At the PBEsol on HSE06 geometries level, zinc-site sodium neighboring a vacant oxygen site in ZnO (charge 0, spin 1/2, about Cs symmetry, nucleus: Zn with 3 O at 1.93 to 1.94 Å, with the most spin, mean of 2 alike) (remark: this charge is never the stable one) shows a ⁶⁷Zn quadrupolar coupling constant C$_Q$ of 41.7 MHz and an atomic spin population (Voronoi partitioning) of 0.153 electrons.
According to r2SCAN ΔSCF on r2SCAN+rVV10 geometries, a Mg atom (in C5H5Mg; bonded to 5 C, and to 3 O of the surface) of the adsorbed product of the step O-H* + MgCp2 → O-Mg(C5H5)* + CpH on OH-terminated β-Ga$_2$O$_3$(010) with 5.8 terminal and 5.8 bridging hydroxyls per nm² (coverage 0.73 × 10¹⁴ cm⁻²) (remark: not checked against measurements; the product may have lower forms) has a Mg 2p3/2 CLS relative to Mg with 10 C neighbors in gaseous Mg(C5H5)2 of -1.38 eV, an initial-state part of the Mg 2p3/2 shift (relative to Mg bonded to 10 C in gaseous MgCp2) of -0.71 eV and a final-state (screening) part of the Mg 2p3/2 shift (relative to Mg bonded to 10 C in gaseous MgCp2) of -0.67 eV.
At the optB88-vdW//rev-vdW-DF2 level, the reaction SiCl* + H* → HCl* + Si* on Ni-terminated δ-Ni2Si(100) (axes b < a < c) precovered with 15.3 Si per nm² (surface cell area 1.05 nm²) (remark: not checked against measurements; the surface itself rearranges) shows a reaction energy with each species adsorbed separately of 1.36 eV.
At the r2SCAN ΔSCF level, tellurium-site phosphorus neighboring a vacant tellurium site in CdTe (charge +1, atom: P with 4 Cd at 2.46 to 2.54 Å, part of the defect) (remark: such values missed their lab check, which had only other elements) shows a P 2p binding energy minus that of phosphorus substituting for tellurium in charge state -1 of 0.59 eV, an initial-state component of the P 2p XPS chemical shift, referenced to phosphorus substituting for tellurium in the -1 charge state of 0.58 eV and a P 2p XPS shift due to final-state effects (referenced to phosphorus substituting for tellurium in the -1 charge state) of 0.01 eV.
According to DFT (r2SCAN), Cu_Ru at the RuAl(110)/α-quartz SiO$_2$(0001) coincidence interface with O-terminated SiO$_2$ (most favorable segregation site, 1 solute per 1.26 nm², supercell with 10:6 surface cells, rotation angle 0°, in-plane strains in SiO$_2$ of 1.1% and -1%) (remark: an idealized interface, with no sites tried inside the SiO2; the partner has distorted; may not be fully relaxed; the host has moments that may be an artifact; the interface was relaxed in a higher electronic state) has a solute-to-nearest-O distance for the Cu solute of 2.02 Å, a solute-to-nearest-Ru distance for the Cu solute of 2.49 Å, a solute-to-nearest-Al distance for the Cu solute of 2.50 Å, an atoms-in-molecules (AIM) charge of the Cu solute atom of -0.18 e and a site volume of the Cu solute from Voronoi tessellation of 16.0 Å³.
According to RPBE on r2SCAN geometries, gold-site lithium in cubic AuAl$_2$ (space group Fm$\bar{3}$m) (element-rich limits at μ$_i$ = μ$_i$(pure element) or where a vacancy formation energy reaches zero, other compounds neglected) (remark: not checked against measurements) has a Li impurity formation energy in the Au-rich limit, referenced to bulk Li of 2.22 eV and a Li impurity formation energy in the Al-rich limit, referenced to bulk Li of 0.96 eV.
At the DFT (r2SCAN) level, an O atom (bonded to 2 Ga and 1 Zn; to 2 Ga and 2 Zn without the defect; 1.79 Å from the defect) at an O vacancy (charge 0; the missing O was bonded to 3 Ga; nearest metals Ga at 1.4 Å, Ga at 2.2 Å, Ga at 2.8 Å, Zn at 3.3 Å and Ga at 3.3 Å) in amorphous gallium zinc oxide with an atomic Ga:Zn ratio of 2:1 (remark: such values missed their lab check; a learned potential made the glass) shows an oxygen-17 quadrupolar coupling C_Q of 5.08 MHz and an electric field gradient asymmetry parameter of 0.62.
At the rev-vdW-DF2 level, Al(Me-amd)Cl$_2$ surface species on Al/Ru-terminated RuAl(110) (Me-amd: N,N'-dimethylacetamidinate) shows a ΔE$_{ZPE}$ upon adsorption of 0 eV, a net QTAIM charge on the adsorbate of -0.14 e, a ΔΦ (after minus before adsorption) at one adsorbate per 1.01 nm² of -0.59 eV and a highest harmonic vibrational frequency of the adsorbate of 3053 cm-1.
According to DFT (r2SCAN), Ga on As's site next to O on As's site in zinc-blende GaAs (space group F-43m) (charge +1) (remark: the ground state's spin is unsure) has a Bader charge on a single Ga atom at 1.1 Å from the defect centre of 0.68 e, a Bader charge on a single Ga atom at 1.9 Å from the defect centre of 0.00 e, a Bader charge on a single Ga atom at 2.7 Å from the defect centre of 0.91 e, a Bader charge on a single As atom at 3.2 Å from the defect centre of -0.63 e, an average net Bader charge of 2 arsenic atoms at a distance of 3.3 Å from the defect centre of -0.67 e and a Bader charge on a single Ga atom at 3.4 Å from the defect centre of 0.49 e.
According to DFT-PBEsol, the band of the bend of CH bonded to two C and Ru (mixed with the C-C stretch of CH bonded to two C and Ru; the 3rd highest in wavenumber of 4 such; 3 modes per cell) at the reacting site after the step N-H* + Ru(EtCp)(dmpd) → N-Ru(EtCp)* + Hdmpd (dmpd = 2,4-dimethylpentadienyl) on β-Si$_3$N$_4$(0001) functionalized with NH$_2$ at 6.0/nm² and NH at 6.0/nm² (cell area 1.5 nm²) (remark: such values missed their lab check in r2SCAN+rVV10; the product may have lower forms) has an intensity-weighted mean harmonic frequency of 991 cm-1.
At the ωB97X-D3(BJ) level, the encounter complex of RhCl3 and CH3CH(CH3)OH in the gas-phase protolysis yielding Rh(CH3CH(CH3)O)Cl2 and HCl (in the singlet electronic state) shows a H–Cl separation for the bond created by the reaction of 2.53 Å and a Mayer bond order for the hydrogen–chlorine bond established in the course of the reaction of 0.04.
At the DFT (r2SCAN) level, P on Si's site with added H near the interface of nitrided SiO2 on the polar faces of 4H-SiC (interface 1 of nitrided SiO$_2$ on Si-face 4H-SiC (0001), 5.8 Å into the 4H-SiC) (remark: one site in one model; not checked against measurements) shows an energy change on passivation with the atomic chemical potential set by H$_2$ molecules and the Fermi level at the center of the 4H-SiC bandgap (negative if energy is released) of 2.03 eV.
According to rev-vdW-DF2, the band of the Si-H stretch of SiH bonded to Ge and two Si (one mode per cell) beside the reacting site before the step SiH3CH3(g) → SiH2CH3* + H* (at two bonded surface atoms (bare Ge and bare Ge)) on otherwise H-saturated Si(110) surface (cell area 1.3 nm²) has a wave number (harmonic) of 2049 cm-1.
According to PBEsol on HSE06 geometries, Sc on Hf's site in HfZrO4 (space group Pc) (polar orthorhombic phase, Hf and Zr in alternate (001) planes, charge 0, spin 1/2, about C1 symmetry, nucleus: Sc with 7 O at 2.11 to 2.32 Å, part of the defect, 2.16 Å from the atom with the most spin) (remark: not checked against measurements; a lower, rearranged state exists) has a C$_Q$(⁴⁵Sc) of 7.25 MHz.
According to hybrid DFT (HSE06), aluminum-site germanium neighboring the nitrogen self-interstitial in AlN (charge -1, spin 1/2, about Cs symmetry, nucleus: N with 3 Al at 1.83 to 1.91 Å and 1 Ge at 2.03 Å, 2.03 Å from the atom with the most spin) (remark: this charge is never the stable one) has an isotropic hyperfine parameter A$_{iso}$ of ¹⁴N of 41.0 MHz, a ¹⁴N anisotropic hyperfine constant b (A∥ = a + 2b) of 7.22 MHz, a ¹⁴N quadrupole coupling constant e²qQ/h of 1.63 MHz, an asymmetry parameter η of 0.65, an atomic spin population (Voronoi partitioning) of 0.144 electrons and a local s-channel spin population (PAW-sphere projection) of 0.015 electrons.
According to DD-PBE0 on HSE06 geometries, aluminum-site gallium neighboring a copper interstitial defect in alpha-Al$_2$O$_3$ (space group R$\bar{3}$c) (charge 0, spin 1/2, about C3 symmetry, nucleus: Cu with 1 Ga at 2.10 Å, 6 O at 2.12 to 2.17 Å and 1 Al at 2.28 Å, part of the defect, 2.1 Å from the atom with the most spin) (remark: this charge is never the stable one) has an atomic spin population (Voronoi partitioning) of 0.166 electrons.
At the r2SCAN+rVV10//rev-vdW-DF2 level, RuF5 adsorbed on Ru/Si-terminated CsCl-type RuSi(110) precovered with 3.1 N(CH3)2 per nm² (surface cell area 0.97 nm²) (remark: the same calculation in rev-vdW-DF2 missed its lab check on clean surfaces; an adsorbed state may be short-lived) shows an E$_{ad}$ (negative = bound) of -4.64 eV.
According to DFT (r2SCAN), an O atom (bonded to 2 In and 2 Ga; 3.64 Å from the defect) at interstitial H (charge +1; as a hydroxyl; nearest metals Ga at 2.3 Å, Ga at 2.4 Å, In at 2.5 Å, Ga at 3.0 Å and In at 3.0 Å) in amorphous indium gallium oxide with an atomic In:Ga ratio of 1:2 (remark: such values missed their lab check; a learned potential made the glass) has an oxygen-17 quadrupolar coupling C_Q of -1.98 MHz and an electric field gradient asymmetry parameter of 0.74.
According to r2SCAN molecular dynamics, one impact of a neutral 50 eV Ar atom on freestanding graphene (impacting along the normal, in-plane distances 1.10 Å and 1.11 Å from two uppermost C atoms, at 0 K) (remark: not checked against measurements; a longer run might end differently; one trajectory, not a mean) has a number of ruptured slab bonds left unhealed between the remaining atoms after relaxation of 3 and a number of bonds formed in the slab between the remaining atoms after relaxation of 3.
At the LAK on r2SCAN geometries level, an O atom (bonded to 2 In and 1 Ga; 3.15 Å from the defect) at an O vacancy holding one H (charge +1; as H on metal; the missing O was bonded to 1 In and 3 Zn; nearest metals Zn at 1.8 Å, Zn at 1.8 Å, Zn at 2.0 Å, In at 2.4 Å and Ga at 3.6 Å) in a-InGaZnO (In:Ga:Zn = 1:1:4) (remark: such values missed their lab check; a learned potential made the glass) shows an oxygen-17 quadrupolar coupling C_Q of 3.88 MHz.
At the ωB97M-V//r2SCAN+rVV10 level, the reaction Y* + 3 F* + 2 CO(g) → Y vacancy + YF3(CO)2(g) at a top Y atom (originally bonded to 8 F) on YF$_3$(010) (1.66 nm² surface cell) (remark: not checked against measurements) shows an overall reaction energy, normalized per atom removed of 5.73 eV.
At the r2SCAN ΔSCF on r2SCAN+rVV10 geometries level, a C atom (in CH3; bonded to 3 H, and to 2 Rh of the surface) of the adsorbed product of the step AlMe3 → AlMe2* + Me* on pristine Rh(111) (coverage 1.01 × 10¹⁴ cm⁻²) (remark: its lab check passed, but had no case like this; the product may have lower forms) shows an E$_B$(C 1s) (E$_F$ = 0, calibrated to one experimental line) of 283.85 eV.
According to optB86b-vdW on r2SCAN geometries, carbon-site tin in hexagonal WC (space group P$\bar{6}$m2) (remark: not checked against measurements) has a heat of solution of tin (references: bulk Sn, diamond-phase carbon) of 9.63 eV.
According to RPBE on rescaled r2SCAN geometries, a freestanding 1.88 nm thick membrane with (101) surface orientation, made of tetragonal Os$_2$Al$_3$ (space group I4/mmm) (31 atomic layers, symmetric Al termination, as-cut d$_{12}$ = 0.59 Å to the subsurface Al layer, T = 300 K, I ∥ [010]) (remark: not checked against measurements; functionals differ widely on its moments) has a width-normalized ballistic conductance of 12.8 G₀/nm, an area-specific ballistic conductance G$_{bal}$/A of 0.522 ×10¹⁵ S/m², a ballistic conductance per unit area relative to bulk of 0.973, a conductivity relative to bulk at the same constant relaxation time of 0.708 and a ratio of majority-spin to total ballistic conductance of 50 %.